DFT results

With LDA, we obtain for a neutral Ga monovacancy (site 5 of 8) in Ga8TeSe5S2 [#6] (simulation box of 32 atoms) a calculated largest energy gap near the Fermi level of 0.756 eV and a calculated energy gap between occupied and unoccupied states of 0.000 eV.